First-principles data

Formula, Symmetry, System, Theory, Remark, ¹³⁹La isotropic hyperfine coupling constant [MHz], ¹³⁹La dipolar hyperfine term A_dip (A∥ = A_iso + 2A_dip) [MHz]
hexagonal La2O3, P-3m1, "Hf on La's site next to a vacancy of O, charge -2, spin 3/2, on the O site with 4 La at a mean 2.39 Å, about C3v symmetry, nucleus: La with 7 O at 2.39 to 2.79 Å, 3.87 Å from the atom with the most spin, mean of 3 alike", r2SCAN on HSE06 geometries, "hardly checked against measurements for such a metal; the ground state is unsure; the orbital term is left out, and may be large; the isotropic part lacks core polarization", 0.57, 0.69